{"formula": "trigonal tellurium", "sg": "P3_221, trigonal", "case": "uniaxial ε_[0001] = +3.6%, ε⊥ = 0", "xc": "PBE+D3(BJ)", "strain energy [meV atom⁻¹]": 10.73, "uniaxial stress σ (positive in tension) [GPa]": 2.897}
{"formula": "TiSn3S7Te", "sg": "R3m, rhombohedral", "case": "biaxially strained by -1.5% in the (0001) plane", "xc": "DFT-PBE", "strain energy [meV atom⁻¹]": 2.470, "average in-plane stress (tensile positive) [GPa]": -1.030}
{"formula": "gallium monosulfide", "sg": "R-3m, rhombohedral", "case": "uniaxial ε_[1-100] = -3%, ε⊥ = 0", "xc": "DFT-r2SCAN", "remark": "doubtful: it includes the strain energy of another functional's geometry", "strain energy [meV atom⁻¹]": 9.075}
{"formula": "ordered InGa0.5Al0.5O3", "sg": "P-6m2, hexagonal", "case": "biaxially strained by -1.5% in the (0001) plane", "xc": "DFT-PBEsol", "strain energy [meV atom⁻¹]": 5.789, "average in-plane stress (tensile positive) [GPa]": -5.257}
{"formula": "TaNbO5 (tantalum niobium oxide)", "sg": "Pmc2_1, orthorhombic", "case": "biaxially strained by +3% in the (010) plane", "xc": "SevenNet-0 (machine-learned potential)", "remark": "doubtful: it relaxed to a cell whose proportions differ from the given one's by over 8%", "strain energy [meV atom⁻¹]": 5.036, "average in-plane stress (tensile positive) [GPa]": 1.350}
{"formula": "CdHg2S3 (cadmium mercury sulfide)", "sg": "Cm, monoclinic", "case": "biaxially strained by -2% in the (100) plane", "xc": "Stillinger-Weber (force field)", "strain energy [meV atom⁻¹]": 7.905, "average in-plane stress (tensile positive) [GPa]": -2.583}
{"formula": "Tl5RbCl5Br", "sg": "Pmmm, orthorhombic", "case": "(001) biaxial strain, ε∥ = -2.4%, ε⊥ = 0", "xc": "PET-OMat-S (machine-learned potential)", "strain energy [meV atom⁻¹]": 5.287, "average in-plane stress (tensile positive) [GPa]": -1.053}
{"formula": "tantalum monophosphide", "sg": "P-6m2, hexagonal", "case": "biaxially strained by -2.25% in the (11-20) plane", "xc": "PET-OMat-S (machine-learned potential)", "strain energy [meV atom⁻¹]": 20.31, "average in-plane stress (tensile positive) [GPa]": -8.932}
{"formula": "Ti4AlN3 MAX phase", "case": "+3% [0001] uniaxial strain", "xc": "PET-MAD-S 1.6+D3(BJ) (machine-learned potential)", "strain energy [meV atom⁻¹]": 9.353, "uniaxial stress σ (positive in tension) [GPa]": 8.957}
{"formula": "tungsten(IV) sulfide", "case": "2D sheet, both in-plane lattice constants changed by +0.75%", "xc": "DFT-PBEsol", "strain energy [meV atom⁻¹]": 1.644, "average in-plane stress σ2D (+ tensile, − compressive) [N/m]": 1.358}
{"formula": "ordered LiAl0.25Ga0.75O2", "sg": "P1, triclinic", "case": "biaxially strained by +1.2% in the (001) plane", "xc": "DFT-r2SCAN", "strain energy [meV atom⁻¹]": 1.402, "average in-plane stress (tensile positive) [GPa]": 2.130}
{"formula": "10H-carborundum", "sg": "P3m1, trigonal", "case": "(0001) biaxial strain, ε∥ = +3.6%, ε⊥ = 0", "xc": "MEAM (force field)", "strain energy [meV atom⁻¹]": 48.78, "average in-plane stress (tensile positive) [GPa]": 19.50}
{"formula": "PtNiSi2 (platinum nickel silicide)", "sg": "Pmc2_1, orthorhombic", "case": "-2% [010] uniaxial strain", "xc": "MACE-MPA-0 (machine-learned potential)", "strain energy [meV atom⁻¹]": 2.513, "uniaxial stress σ (positive in tension) [GPa]": -2.942}
{"formula": "ordered PbS0.2Se0.2Te0.6", "sg": "I4mm, tetragonal", "case": "-1.6% [001] uniaxial strain", "xc": "GFN1-xTB (tight binding)", "strain energy [meV atom⁻¹]": 5.151, "uniaxial stress σ (positive in tension) [GPa]": -4.357}
{"formula": "ZrHfO4", "sg": "P-4m2", "case": "+2% biaxial strain in the (001) plane, other dimensions held", "xc": "DFT-PBE", "strain energy [meV atom⁻¹]": 14.93, "average in-plane stress (tensile positive) [GPa]": 10.49}
{"formula": "Ge2SiN4", "sg": "R3m, rhombohedral", "case": "biaxially strained by -0.75% in the (0001) plane", "xc": "PET-OMat-S (machine-learned potential)", "strain energy [meV atom⁻¹]": 2.204, "average in-plane stress (tensile positive) [GPa]": -4.977}
{"formula": "ordered BaZr0.5Ti0.5O3", "sg": "P4/mmm, tetragonal", "case": "-1.2% [100] uniaxial strain", "xc": "DFT (LDA)", "strain energy [meV atom⁻¹]": 1.812, "uniaxial stress σ (positive in tension) [GPa]": -3.443}
{"formula": "ScPb2NbO6 (scandium lead niobium oxide)", "sg": "Amm2, orthorhombic", "case": "biaxially strained by +2% in the (001) plane", "xc": "LAK", "strain energy [meV atom⁻¹]": 8.041, "average in-plane stress (tensile positive) [GPa]": 4.587}
{"formula": "rutile tin(IV) oxide", "sg": "P4_2/mnm, tetragonal", "case": "-0.8% [001] uniaxial strain", "xc": "PBE+D3(BJ)", "strain energy [meV atom⁻¹]": 0.771, "uniaxial stress σ (positive in tension) [GPa]": -2.426}
{"formula": "ordered YIn0.5Ga0.5O3", "sg": "P-6m2, hexagonal", "case": "+2% [1-100] uniaxial strain", "xc": "PET-OMat-S+D3(BJ) (machine-learned potential)", "strain energy [meV atom⁻¹]": 2.565, "uniaxial stress σ (positive in tension) [GPa]": 3.013}
{"formula": "Ge3Si3N8", "sg": "Imm2", "case": "+1.5% biaxial strain in the (001) plane", "xc": "PET-MAD-S 1.6 (machine-learned potential)", "strain energy [meV atom⁻¹]": 6.066, "average in-plane stress (tensile positive) [GPa]": 7.023}
{"formula": "Cd3HgZn2S6 (cadmium mercury zinc sulfide)", "sg": "Cm, monoclinic", "case": "-1.2% [100] uniaxial strain", "xc": "Stillinger-Weber (force field)", "strain energy [meV atom⁻¹]": 0.843, "uniaxial stress σ (positive in tension) [GPa]": -0.968}
{"formula": "AlGaHfMoO8", "sg": "Cm, monoclinic", "case": "biaxially strained by -2.4% in the (010) plane", "xc": "PET-MAD-S 1.6 (machine-learned potential)", "strain energy [meV atom⁻¹]": 15.48, "average in-plane stress (tensile positive) [GPa]": -8.748}
{"formula": "Mn3AgN (manganese silver nitride)", "sg": "P-4m2, tetragonal", "case": "(001) biaxial strain, ε∥ = +2%, ε⊥ = 0", "xc": "PET-OMat-S (machine-learned potential)", "remark": "doubtful", "strain energy [meV atom⁻¹]": 9.758, "average in-plane stress (tensile positive) [GPa]": 5.871}